Mn<sub>Si</sub> in cubic CoSi<sub>2</sub> (space group No. 225) (element-rich limits at μ<sub>i</sub> = μ<sub>i</sub>(pure element) or where a vacancy formation energy reaches zero, other compounds neglected) was studied in optB86b-vdW on r2SCAN geometries (remark: not checked against measurements), where its defect formation energy of dissolved Mn, Co-rich chemical potentials, bulk Mn reference equals 0.08 eV and its defect formation energy of dissolved Mn, Si-rich chemical potentials, bulk Mn reference equals 0.75 eV.

an Sn adatom on suspended graphene with a double vacancy in which 4 of the edge carbons are substituted by N was studied in rev-vdW-DF2 on r2SCAN+rVV10 geometries (remark: not checked against measurements; leaving the opening costs more), where its through-plane migration barrier across the sheet from the landing site equals 3.40 eV.

Within optB88-vdW//rev-vdW-DF2, Ti(CH<sub>3</sub>)Cl<sub>2</sub>_ad → Ti(CH<sub>3</sub>)Cl_ad + Cl_ad on Al-terminated γ-TiAl (110) (remark: the same calculation in rev-vdW-DF2 missed its lab check; no saddle was found on the path) is found to have a forward barrier on the proposed reaction coordinate, measured from the adsorbed reactant of 0.39 eV.

the gas-phase dissociative electron attachment e⁻ + NEtMe → MeN=CH2 + CH3⁻ (parent molecule: ethylmethylaminyl radical) was studied in PBE0-D3(BJ)//ωB97X-D3(BJ) (remark: not checked against measurements), where its thermodynamic energy threshold E<sub>thr</sub> at 0 K equals 1.25 eV.

Within r2SCAN+rVV10, wurtzite-type AlN with scandium substituted on 25% of the cation sites ((0001) film, in-plane biaxial strain +3%, a single quasi-random Al<sub>36</sub>Sc<sub>12</sub>N<sub>48</sub> configuration, best (lowest) unconstrained path found for reversing P in 48 f.u.) is found to have a volume per cation site (TS) of 22.77 Å3, a c/a ratio at the transition state of 1.441 and a calculated band gap E<sub>g</sub> (at the transition state) of 2.87 eV.

orthorhombic Pca2_1 HfO<sub>2</sub> with Gd and Sc on 6.25% and 6.25% of the cation sites and compensating V_O on 3.12% of the O sites (zero external stress, single Hf<sub>28</sub>Gd<sub>2</sub>Sc<sub>2</sub>O<sub>62</sub> SQS cell, concerted ferroelectric switching by O migration across the cation layers via Pbcm) was studied in r2SCAN+rVV10 (remark: not checked against measurements), where its polarization switching barrier equals 161.2 meV per formula unit, its energy difference between the reversed and initial states at fixed dopant positions equals -1.7 meV per formula unit and its switched charge density along c divided by two (P<sub>s</sub>) equals 69.3 μC/cm2.

the gas-phase reaction MgHCl → MgCl + H was studied in ωB97M-V//PBE0-D3(BJ) (remark: not checked against measurements), where its bond dissociation energy at 298 K (as an enthalpy) equals 299.3 kJ/mol, its ΔG (298 K, 1 bar) equals 267 kJ/mol, its ΔG (500 K, 1 bar) equals 245 kJ/mol and its ΔG (700 K, 1 bar) equals 222 kJ/mol.

magnesium- and zirconium-codoped wurtzite AlN, with 4.17% and 4.17% of cation sites occupied, respectively (fully relaxed, single Al<sub>44</sub>Mg<sub>2</sub>Zr<sub>2</sub>N<sub>48</sub> SQS) was studied in HSE06 (remark: not checked against measurements), where its a equals 3.139 Å and its unit-cell edge c equals 4.986 Å.

Within ωB97M-V//ωB97X-D3(BJ), the dissociation of GeS⁺ in vacuum into a neutral germanium atom and a singly charged sulfur cation (remark: not checked against measurements; an atom's spin-orbit lowering may be too small) is found to have a ΔE<sub>diss</sub>(0 K) of 6.12 eV.

Within ωB97M-V/C-PCM//B3LYP-D4, the aqueous cleavage of the Si-N bond of Si(OSiH3)3-NHSiH3 (a cluster model of silicon oxynitride) by water (3 further explicit waters, in pure water, associative path) (remark: this method missed its lab check; ωB97M-V's Si-N barriers are far below those from measured etch rates) is found to have a ΔG‡(25 °C, largest rise from reactants or any earlier minimum) of 91.2 kJ/mol and a log10 of the Eyring rate constant per bond (s⁻¹) in pure water at 25 °C of -3.2.

the third intermediate in the aqueous cleavage of the Si-O bond of SiF3-OSi(OH)3 (a cluster model of SiO2) by HF2⁻ (3 further explicit waters, etchant at 1 mol/L, associative path; at this point: adduct) was studied in B3LYP-D4/C-PCM, where its Si(central)–O(leaving) bond length equals 1.925 Å.

the homogeneous gas-phase silylation step PtCl2(CO)2 + Si2H6 → Pt(SiH3)Cl(CO)2 + SiH3Cl was studied in PBE0-D3(BJ)//ωB97X-D3(BJ) (remark: not checked against measurements), where its ΔH<sub>r</sub>(T = 298 K) equals -101.5 kJ/mol.

The reaction Ru(tmm)(CO)3 → Ru(tmm)(CO)2* + CO* (Ru(tmm)(CO)3 = tricarbonyl(trimethylenemethane)ruthenium) at a full inhibitor layer of 1,2,4-triazole (bound by triazole → C2H2N3* + ½ H2; 5.6 per nm²), less one molecule per cell, on clean TiN(100) (1.78 nm² supercell, gas pressure 10 Pa) was studied in transition-state theory on rev-vdW-DF2//r2SCAN+rVV10 (remark: not checked against measurements; a higher saddle may lie on the way; an unconfirmed saddle; its electronic state is in doubt; with estimated vibrations), where its lg(r<sub>net</sub> / s⁻¹) per site, competing pathways excluded, T = 150 °C equals -16.2, its lg(r<sub>net</sub> / s⁻¹) per site, competing pathways excluded, T = 250 °C equals -13.6 and its lg(r<sub>net</sub> / s⁻¹) per site, competing pathways excluded, T = 350 °C equals -11.9.

Within HISS, N<sub>i</sub> in monoclinic GaInO<sub>4</sub>Zn (space group No. 10) (cation-ordered structure, total magnetic moment 0 μB for q = +5 and 1 μB for q = +4) (remark: one charge is never the lowest (negative U); an unsure charge correction; such values missed their lab check) is found to have a vertical transition energy for radiative electron capture, initial charge state +5 of 1.63 eV and a vertical excitation energy from the VBM to the defect level, initial charge state +5 of 2.41 eV.

a shorted capacitor of wurtzite Al0.67Sc0.33N (0001) between Al(111) electrodes (12 cation planes thick, ordered alloy with zigzag chains of the rarer cation, fcc Al strained to fit the film, abrupt single-domain model) was studied in PBEsol on r2SCAN+rVV10 geometries (remark: not checked against measurements; an electrode reconstructed), where its out-of-plane electric field E<sub>z</sub> inside the film (negative if antiparallel to P) equals 0.6 MV/cm.

cyclo[BBB] adsorbed on Ir(211) was studied in RPBE//rev-vdW-DF2 (remark: the same calculation in rev-vdW-DF2 missed its lab check; some starts fell apart, so it may be short-lived), where its formation energy referenced to gas-phase BH<sub>3</sub> and H<sub>2</sub> equals -3.07 eV.

Within DD-r2SCAN, N<sub>Al</sub> in w-AlN (spin-polarized, total moment 0 μB at charge state 0 and 1 μB at charge state -1, not the lowest-energy structure but a metastable one at charge state 0) (remark: a lower electronic state was found; such values missed their lab check) is found to have an E<sub>rel</sub> (q = 0, from the q = -1 geometry) of 1.22 eV, a mean number of phonons emitted (Huang–Rhys factor) on relaxing in charge state 0 from the charge -1 geometry of 23, an effective phonon energy ħΩ in charge state 0, along the 0/-1 configuration coordinate of 48 meV, an E<sub>rel</sub> (q = -1, from the q = 0 geometry) of 1.22 eV, a mean number of phonons emitted (Huang–Rhys factor) on relaxing in charge state -1 from the charge 0 geometry of 24 and an effective phonon energy ħΩ in charge state -1, along the 0/-1 configuration coordinate of 47 meV.

Within harmonic transition-state theory on rev-vdW-DF2, SiH* + * → H* + Si* on Mo(111), with * a surface site (remark: this method missed its lab check on barriers) is found to have a log10(k<sub>f</sub>/s⁻¹) at 200 °C of 11.8, a log10(k<sub>f</sub>/s⁻¹) at 300 °C of 12.1, a log10(k<sub>f</sub>/s⁻¹) at 400 °C of 12.2 and a log10 of the backward rate constant in site⁻¹ s⁻¹ at 300 °C and unit coverages of 8.0.

NF<sub>3</sub> on 4H-polytype SiC(0001) whose top Si atoms each carry one OH (intact molecule, surface coverage 1.02 nm^-2) was studied in HSE06-D3//r2SCAN+rVV10 (remark: not checked against measurements; an idealized termination), where its adsorption energy E<sub>ads</sub> (negative = exothermic) equals -0.14 eV.

Ga<sub>In</sub>–H<sub>i</sub> in cubic In<sub>2</sub>O<sub>3</sub> (charge +1, C1 symmetry, local vibrational mode: the highest of 4, mainly a stretch of O-H) was studied in r2SCAN, where its fraction of the mode's kinetic energy localized on the defect's H atom equals 0.94, its fraction of the mode's kinetic energy on one O atom 0.98 Å from the defect H atom equals 0.06 and its angle between ⟨111⟩ and the displacement of the defect H atom equals 8 deg.

the reaction CCHCHCHC* → CCHCHCC* + H* on Al/Rh-terminated RhAl(110) was studied in optB88-vdW//rev-vdW-DF2 (remark: the same calculation in rev-vdW-DF2 missed its lab check), where its forward activation barrier from the adsorbed reactant equals 1.79 eV.

The reaction Al-O + HF → Al-F + H-O of one molecule with one Al-O bond in amorphous Al<sub>2</sub>SiO<sub>5</sub> network (at one 1.8 Å bond picked as typical, with the attacked Al bonded to 4 O, and the leaving O to 1 Si and 2 Al at angles of 92° and 138° to the bond, at the transition state) was studied in r2SCAN+rVV10 (remark: a learned potential made the glass; other bonds change too), where its distance of the departing oxygen atom from the attacked aluminum atom equals 1.84 Å, its Al–F distance (attacked atom to the molecule's F) equals 2.14 Å, its d(F_molecule–H_transferred) equals 1.18 Å and its internuclear distance r from the migrating H to the leaving-group O equals 1.15 Å.

An O atom (bonded to 2 In, 1 Ga and 1 Zn at 1.85 to 2.43 Å) in non-crystalline In–Ga–Zn oxide with [In]:[Ga]:[Zn] = 4:1:1 (defect-free, melt-quenched sample 3) was studied in LAK on r2SCAN geometries (remark: such values missed their lab check; a learned potential made the glass), where its ¹⁷O quadrupolar coupling constant C_Q equals 3.26 MHz.

The reaction Ru(EtCp)2 → Ru(EtCp)* + EtCp* (dissociative adsorption) on (0001) face of ruthenium with 0.25 monolayer of atomic oxygen in a (2×2) superstructure on threefold hcp sites (periodic surface cell, 1.01 nm²) was studied in r2SCAN+rVV10 (remark: this method missed its lab check on barriers), where its E<sub>a</sub> from the adsorbed state equals 1.07 eV, its transition state energy with respect to the isolated reactants equals -0.49 eV, its energy barrier of the reverse step equals 0.96 eV and its overall reaction barrier, maximum energy rise from any state to a subsequent state equals 1.07 eV.

SiMe3(OH) adsorbed on Si(100)-(2×1), with one Cl on each dimer atom (intact molecule, surface coverage 0.85 nm^-2) was studied in r2SCAN+rVV10, where its distortion energy of the surface on adsorption equals 0.00 eV, its E<sub>def</sub>(adsorbate) equals 0.00 eV, its adsorbate-surface interaction energy E<sub>int</sub> at the adsorbed geometry equals -0.33 eV and its E<sub>ads</sub>,nl (nonlocal dispersion part of the adsorption energy) equals -0.21 eV.

Within ωB97M-V/SMD//B3LYP-D4 with no outer waters, [Hf(H<sub>2</sub>PO<sub>2</sub>)(OH)<sub>3</sub>(H<sub>2</sub>O)<sub>2</sub>](aq) (distorted octahedral, singlet, ligand bound by 1 O; ligand, in any protonation state: hypophosphite) is found to have a Hf charge in Knizia's intrinsic atomic orbital scheme of 1.71 e, a sum of IAO partial charges over the atoms of the H<sub>2</sub>PO<sub>2</sub> ligand of -0.57 e, a mean IAO charge of the hydroxo ligands of -0.48 e, an average IAO charge per water ligand of 0.14 e and an IAO charge on the most positive H of 0.438 e.

the gas-phase dissociation Ta(NEt)I3 → TaI3 + NEt was studied in r2SCAN-D4//ωB97X-D3(BJ) (remark: not checked against measurements; a ground state's spin is unsure), where its bond dissociation energy (BDE) at 0 K equals 6.17 eV.

Within PBEsol at r2SCAN's lattice, Al<sub>Si</sub>–Al<sub>Si</sub> in sinoite (N<sub>2</sub>OSi<sub>2</sub>) (charge -1, C1 symmetry, atom: the defect's Al, with 1 O and 3 N as neighbours) is found to have a highest local vibrational mode (LVM) frequency with only this atom allowed to move of 565 cm^-1.

the reaction H2* → 2 H* on Si-terminated tetragonal MoSi2(112) precovered with 16.9 F per nm² (cell cross-section 1.24 nm^2) was studied in optB88-vdW//rev-vdW-DF2 (remark: the same calculation in rev-vdW-DF2 missed its lab check on clean surfaces' barriers; the surface itself rearranges; the barrier may be too high, as the path starts above the reactants' lowest state; the layer rearranges into a higher form than its reference, and a lower one may exist; may include a further rebuilding of the surface; the saddle is mainly another motion than the bond's breaking), where its forward activation barrier from the adsorbed reactant equals 1.30 eV and its E<sub>a</sub> of the reverse step, with the products adsorbed apart as the reference equals 1.16 eV.

Within ωB97M-V//ωB97X-D3(BJ), the gas-phase electron-impact dissociative ionization PBr<sub>3</sub> + e⁻ → Br⁺ + PBr<sub>2</sub> + 2e⁻ (remark: not checked against measurements) is found to have a thermodynamic energy threshold E<sub>thr</sub> at 0 K of 14.24 eV.

cubic BIr<sub>3</sub>Sc (space group No. 221) (at the r2SCAN equilibrium geometry) was studied in r2SCAN, where its average Fermi velocity equals 4.72 ×10⁵ m/s.

Within r2SCAN, Ca on Hf's site in monoclinic HfO2 (space group P21/c) (net spin 0 μB at charge 0 and 1 μB at charge -1, in a metastable form at charge -1) (remark: one charge is never the lowest (negative U); one vibration describes it poorly; such values missed their lab check) is found to have an effective phonon energy ħΩ in charge state 0, along the 0/-1 configuration coordinate of 58 meV, a mean number of phonons emitted (Huang–Rhys factor) on relaxing in charge state -1 from the charge 0 geometry of 100 and an effective phonon energy ħΩ in charge state -1, along the 0/-1 configuration coordinate of 40 meV.